Calculated properties

r2SCAN+rVV10 gives C16H13ClO2S (No. 2) an electron effective mass for density of states calculations of 9.2 mₑ, a conduction band effective density of states Nc at 300 K of 7e+20 cm⁻³, an energy distance from the lowest conduction band to the next of 0.10 eV, an effective mass of holes of 6.9 mₑ, a hole DOS mass mdh of 7.9 mₑ and an effective density of states for holes at T = 300 K of 5.6e+20 cm⁻³. r2SCAN+rVV10 gives NaLi2NpBr6 (R3) an electron effective mass for density of states calculations of 25 mₑ, a conduction band effective density of states Nc at 300 K of 3.2e+21 cm⁻³, a CB1–CB2 separation within the CBM spin channel of 0.08 eV, a hole DOS mass mdh of 20 mₑ, an effective density of states for holes at T = 300 K of 2.2e+21 cm⁻³ and an energy separation to the next valence band of the same spin of 0.11 eV. r2SCAN meta-GGA predicts that KZrF5·H2O (P21/c) has an electron effective mass for density of states calculations of 23 mₑ, a conduction band effective density of states Nc at 300 K of 2.8e+21 cm⁻³, an energy distance from the lowest conduction band to the next of 0.00 eV, an effective mass of holes of 34 mₑ, a hole DOS mass mdh of 16 mₑ and an effective density of states for holes at T = 300 K of 1.7e+21 cm⁻³. r2SCAN meta-GGA gives NaCu4O9P2Cl (No. 14) an electron effective mass for density of states calculations of 12 mₑ, a conduction band effective density of states Nc at 300 K of 1.1e+21 cm⁻³, a CB1–CB2 separation within the CBM spin channel of 0.08 eV, an effective mass of holes of 6.7 mₑ, a hole DOS mass mdh of 6.0 mₑ and an effective density of states for holes at T = 300 K of 3.7e+20 cm⁻³. r2SCAN meta-GGA gives Pu2CuAgO8 (No. 2) an electron effective mass for density of states calculations of 7.9 mₑ, a conduction band effective density of states Nc at 300 K of 5.5e+20 cm⁻³, a CB1–CB2 separation within the CBM spin channel of 0.21 eV, an effective mass of holes of 4.9 mₑ, a hole DOS mass mdh of 7.1 mₑ and an effective density of states for holes at T = 300 K of 4.7e+20 cm⁻³. r2SCAN+rVV10 predicts that PaHg2Tl2I6 (No. 12) has an electron effective mass for density of states calculations of 13 mₑ, a conduction band effective density of states Nc at 300 K of 1.2e+21 cm⁻³, a CB1–CB2 separation within the CBM spin channel of 0.00 eV, a hole DOS mass mdh of 18 mₑ, an effective density of states for holes at T = 300 K of 1.9e+21 cm⁻³ and an energy separation to the next valence band of the same spin of 0.78 eV. r2SCAN+rVV10 predicts that CsC6HO4Cl2·2H2O (P21/c) has an electron effective mass for density of states calculations of 7.2 mₑ, a conduction band effective density of states Nc at 300 K of 4.9e+20 cm⁻³, an energy distance from the lowest conduction band to the next of 0.00 eV, an effective mass of holes of 21 mₑ, a hole DOS mass mdh of 13 mₑ and an effective density of states for holes at T = 300 K of 1.1e+21 cm⁻³. r2SCAN+rVV10 predicts that PbCsAsBr6 (No. 149) has an electron effective mass for density of states calculations of 0.90 mₑ, a conduction band effective density of states Nc at 300 K of 2.2e+19 cm⁻³, an energy distance from the lowest conduction band to the next of 0.27 eV, an effective mass of holes of 12 mₑ, a hole DOS mass mdh of 15 mₑ and an effective density of states for holes at T = 300 K of 1.5e+21 cm⁻³. r2SCAN meta-GGA gives Na2SrSnS4 (R3c) an electron effective mass for density of states calculations of 0.43 mₑ, a conduction band effective density of states Nc at 300 K of 7.1e+18 cm⁻³, an energy distance from the lowest conduction band to the next of 0.45 eV, an effective mass of holes of 4.6 mₑ, a hole DOS mass mdh of 5.4 mₑ and an effective density of states for holes at T = 300 K of 3.1e+20 cm⁻³. r2SCAN+U gives SrCo(CO3)2 (P-1) an electron effective mass for density of states calculations of 20 mₑ, a conduction band effective density of states Nc at 300 K of 2.2e+21 cm⁻³, a CB1–CB2 separation within the CBM spin channel of 0.75 eV, an effective mass of holes of 4.0 mₑ, a hole DOS mass mdh of 4.2 mₑ and an effective density of states for holes at T = 300 K of 2.2e+20 cm⁻³. r2SCAN+U predicts that VTa2O6 (No. 162) has an electron effective mass for density of states calculations of 17 mₑ, a conduction band effective density of states Nc at 300 K of 1.7e+21 cm⁻³, a CB1–CB2 separation within the CBM spin channel of 0.00 eV, a hole DOS mass mdh of 41 mₑ, an effective density of states for holes at T = 300 K of 6.6e+21 cm⁻³ and an energy separation to the next valence band of the same spin of 0.00 eV. r2SCAN meta-GGA gives ZrAmO3 (No. 62) an electron effective mass for density of states calculations of 1.1 mₑ, a conduction band effective density of states Nc at 300 K of 2.9e+19 cm⁻³, a CB1–CB2 separation within the CBM spin channel of 0.00 eV, an effective mass of holes of 12 mₑ, a hole DOS mass mdh of 13 mₑ and an effective density of states for holes at T = 300 K of 1.2e+21 cm⁻³. r2SCAN+U gives GaMnLiF6 (No. 163) an electron effective mass for density of states calculations of 0.57 mₑ, a conduction band effective density of states Nc at 300 K of 1.1e+19 cm⁻³, a CB1–CB2 separation within the CBM spin channel of 1.56 eV, a hole DOS mass mdh of 41 mₑ, an effective density of states for holes at T = 300 K of 6.6e+21 cm⁻³ and an energy separation to the next valence band of the same spin of 0.00 eV. r2SCAN+rVV10 predicts that MoWTe2Se2 (No. 187) has an electron effective mass for density of states calculations of 2.0 mₑ, a conduction band effective density of states Nc at 300 K of 7e+19 cm⁻³, an energy distance from the lowest conduction band to the next of 1.08 eV, an effective mass of holes of 0.79 mₑ, a hole DOS mass mdh of 1.5 mₑ and an effective density of states for holes at T = 300 K of 4.6e+19 cm⁻³. r2SCAN+rVV10 gives MgF2·2H2O (C2/m) an electron effective mass for density of states calculations of 0.52 mₑ, a conduction band effective density of states Nc at 300 K of 9.3e+18 cm⁻³, an energy distance from the lowest conduction band to the next of 4.08 eV, an effective mass of holes of 3.0 mₑ, a hole DOS mass mdh of 7.3 mₑ and an effective density of states for holes at T = 300 K of 4.9e+20 cm⁻³. r2SCAN+rVV10 gives S4Br2O15 (No. 1) an electron effective mass for density of states calculations of 6.7 mₑ, a conduction band effective density of states Nc at 300 K of 4.3e+20 cm⁻³, an energy distance from the lowest conduction band to the next of 0.40 eV, an effective mass of holes of 20 mₑ, a hole DOS mass mdh of 19 mₑ and an effective density of states for holes at T = 300 K of 2.1e+21 cm⁻³. r2SCAN+U predicts that Mn3Mg8O11 (No. 166) has an electron effective mass for density of states calculations of 0.42 mₑ, a conduction band effective density of states Nc at 300 K of 6.9e+18 cm⁻³, a CB1–CB2 separation within the CBM spin channel of 0.16 eV, an effective mass of holes of 8.9 mₑ, a hole DOS mass mdh of 15 mₑ and an effective density of states for holes at T = 300 K of 1.4e+21 cm⁻³. r2SCAN meta-GGA gives orthorhombic lithium orthothiostannate an electron effective mass for density of states calculations of 2.1 mₑ, a conduction band effective density of states Nc at 300 K of 7.7e+19 cm⁻³, an energy distance from the lowest conduction band to the next of 0.00 eV, an effective mass of holes of 1.2 mₑ, a hole DOS mass mdh of 1.6 mₑ and an effective density of states for holes at T = 300 K of 5e+19 cm⁻³. r2SCAN+U gives vanadium oxydifluoride (VOF2) (No. 1) an electron effective mass for density of states calculations of 9.0 mₑ, a conduction band effective density of states Nc at 300 K of 6.7e+20 cm⁻³, a CB1–CB2 separation within the CBM spin channel of 0.05 eV, an effective mass of holes of 6.9 mₑ, a hole DOS mass mdh of 8.3 mₑ and an effective density of states for holes at T = 300 K of 6e+20 cm⁻³. r2SCAN+rVV10 predicts that HfBa2Te4 (No. 11) has an electron effective mass for density of states calculations of 0.76 mₑ, a conduction band effective density of states Nc at 300 K of 1.7e+19 cm⁻³, an energy distance from the lowest conduction band to the next of 0.39 eV, an effective mass of holes of 0.80 mₑ, a hole DOS mass mdh of 2.0 mₑ and an effective density of states for holes at T = 300 K of 7e+19 cm⁻³. r2SCAN+rVV10 gives NpMgTl2S4 (No. 10) an electron effective mass for density of states calculations of 4.9 mₑ, a conduction band effective density of states Nc at 300 K of 2.7e+20 cm⁻³, a CB1–CB2 separation within the CBM spin channel of 0.00 eV, an effective mass of holes of 0.76 mₑ, a hole DOS mass mdh of 1.0 mₑ and an effective density of states for holes at T = 300 K of 2.7e+19 cm⁻³. r2SCAN meta-GGA gives barium trimolybdate (BaMo3O10) (No. 14) an electron effective mass for density of states calculations of 2.8 mₑ, a conduction band effective density of states Nc at 300 K of 1.2e+20 cm⁻³, an energy distance from the lowest conduction band to the next of 0.00 eV, an effective mass of holes of 15 mₑ, a hole DOS mass mdh of 12 mₑ and an effective density of states for holes at T = 300 K of 1.1e+21 cm⁻³. r2SCAN+rVV10 predicts that RbCmS2 (No. 194) has an electron effective mass for density of states calculations of 1.0 mₑ, a conduction band effective density of states Nc at 300 K of 2.6e+19 cm⁻³, a CB1–CB2 separation within the CBM spin channel of 0.00 eV, an effective mass of holes of 1.0 mₑ, a hole DOS mass mdh of 2.3 mₑ and an effective density of states for holes at T = 300 K of 8.9e+19 cm⁻³. r2SCAN meta-GGA predicts that KRb2F6 (No. 6) has an electron effective mass for density of states calculations of 5.6 mₑ, a conduction band effective density of states Nc at 300 K of 3.3e+20 cm⁻³, a CB1–CB2 separation within the CBM spin channel of 0.37 eV, a ΔE from CBM to opposite-spin CBM of 0.34 eV, an effective mass of holes of 8.0 mₑ and a hole DOS mass mdh of 21 mₑ. r2SCAN+U predicts that Mn3OF5 (No. 12) has an electron effective mass for density of states calculations of 2.3 mₑ, a conduction band effective density of states Nc at 300 K of 9e+19 cm⁻³, a CB1–CB2 separation within the CBM spin channel of 0.79 eV, a ΔE from CBM to opposite-spin CBM of 2.58 eV, an effective mass of holes of 3.6 mₑ and a hole DOS mass mdh of 5.0 mₑ. r2SCAN meta-GGA gives Zn3P2S8 (No. 118) an electron effective mass for density of states calculations of 1.4 mₑ, a conduction band effective density of states Nc at 300 K of 4e+19 cm⁻³, an energy distance from the lowest conduction band to the next of 0.24 eV, an effective mass of holes of 1.3 mₑ, a hole DOS mass mdh of 1.2 mₑ and an effective density of states for holes at T = 300 K of 3.4e+19 cm⁻³. r2SCAN+rVV10 predicts that AcBa2KS4 (No. 10) has an electron effective mass for density of states calculations of 0.67 mₑ, a conduction band effective density of states Nc at 300 K of 1.4e+19 cm⁻³, an energy distance from the lowest conduction band to the next of 1.77 eV, an effective mass of holes of 1.6 mₑ, a hole DOS mass mdh of 1.9 mₑ and an effective density of states for holes at T = 300 K of 6.4e+19 cm⁻³. r2SCAN+rVV10 gives Sn2InYBr8 (No. 10) an electron effective mass for density of states calculations of 2.6 mₑ, a conduction band effective density of states Nc at 300 K of 1e+20 cm⁻³, an energy distance from the lowest conduction band to the next of 0.16 eV, an effective mass of holes of 0.83 mₑ, a hole DOS mass mdh of 1.5 mₑ and an effective density of states for holes at T = 300 K of 4.7e+19 cm⁻³. r2SCAN+rVV10 predicts that HgMg2Se3 (No. 9) has an electron effective mass for density of states calculations of 0.18 mₑ, a conduction band effective density of states Nc at 300 K of 2e+18 cm⁻³, an energy distance from the lowest conduction band to the next of 1.15 eV, an effective mass of holes of 1.1 mₑ, a hole DOS mass mdh of 2.6 mₑ and an effective density of states for holes at T = 300 K of 1.1e+20 cm⁻³. r2SCAN+rVV10 predicts that C11H13CrNO5S (No. 2) has an electron effective mass for density of states calculations of 8.5 mₑ, a conduction band effective density of states Nc at 300 K of 6.3e+20 cm⁻³, an energy distance from the lowest conduction band to the next of 0.00 eV, a hole DOS mass mdh of 24 mₑ, an effective density of states for holes at T = 300 K of 3e+21 cm⁻³ and an energy separation ΔE to the next valence band of 0.01 eV. r2SCAN+rVV10 gives C12H24HgI2O6 (C2/m) an electron effective mass for density of states calculations of 2.2 mₑ, a conduction band effective density of states Nc at 300 K of 8.4e+19 cm⁻³, an energy distance from the lowest conduction band to the next of 2.29 eV, an effective mass of holes of 7.7 mₑ, a hole DOS mass mdh of 13 mₑ and an effective density of states for holes at T = 300 K of 1.1e+21 cm⁻³. r2SCAN+rVV10 gives CdRb2Cs2P2 (No. 166) an electron effective mass for density of states calculations of 0.29 mₑ, a conduction band effective density of states Nc at 300 K of 3.9e+18 cm⁻³, an energy distance from the lowest conduction band to the next of 1.27 eV, an effective mass of holes of 3.1 mₑ, a hole DOS mass mdh of 7.3 mₑ and an effective density of states for holes at T = 300 K of 4.9e+20 cm⁻³.